Task: estimate the LAK on r²SCAN geometries result for 4H-SiC (P63mc) with Cd on 6.25% of the C sites (3.0×10²¹ cm⁻³) (periodic array of neutral dopants, site beside 4 Si (hexagonal), at the undoped r2SCAN lattice, site symmetry 3m, no spin-orbit coupling) (remark: not checked against measurements; the structure may be peculiar to so small a cell; another form is close in energy, and other methods may prefer it).
Answer: calculated average energy of the next-to-lowest dopant band within the band gap, referenced to the valence-band maximum 2.33 eV, calculated bottom of the second-lowest impurity band in the gap above the valence band edge 1.97 eV, calculated top of the second-lowest impurity band in the band gap, measured from the valence band maximum 2.55 eV, filled fraction of the second-lowest in-gap dopant band 100 %, second-lowest in-gap impurity-band weight on Cd 29 % and weight on atoms neighboring Cd of the second-lowest impurity band in the band gap 28 %

Q: What does HSE06 on r²SCAN geometries give for Se-substituted In2O3 (Ia-3, 2.08% of O atoms replaced, dopant density 9.5×10²⁰ cm⁻³) (regularly spaced neutral dopants, constrained to the pristine r2SCAN cell, no SO coupling) (remark: not checked against measurements)?
A: The calculated average energy of the next-to-lowest dopant band within the band gap, referenced to the valence-band maximum is 0.86 eV, the calculated bottom of the second-lowest impurity band in the gap above the valence band edge is 0.84 eV, the calculated top of the second-lowest impurity band in the band gap, measured from the valence band maximum is 0.87 eV, the filled fraction of the second-lowest in-gap dopant band is 100 %, the second-lowest in-gap impurity-band weight on Se is 33 % and the weight on atoms neighboring Se of the second-lowest impurity band in the band gap is 8 %.

Q: What does r2SCAN meta-GGA give for MgZnO2 (Pmc21) with 12.5% of the Zn sites occupied by Ge (2.6×10²¹ cm⁻³) (chemically ordered alloy, neutral supercell dopants, host r2SCAN lattice constants, m site symmetry, SOC neglected) (remark: not checked against measurements; the host is distorted throughout the cell; another form is close in energy, and other methods may prefer it)?
A: The calculated average energy of the next-to-lowest dopant band within the band gap, referenced to the valence-band maximum is 1.43 eV, the calculated bottom of the second-lowest impurity band in the gap above the valence band edge is 1.07 eV, the calculated top of the second-lowest impurity band in the band gap, measured from the valence band maximum is 1.58 eV, the filled fraction of the second-lowest in-gap dopant band is 100 %, the second-lowest in-gap impurity-band weight on Ge is 26 % and the weight on atoms neighboring Ge of the second-lowest impurity band in the band gap is 49 %.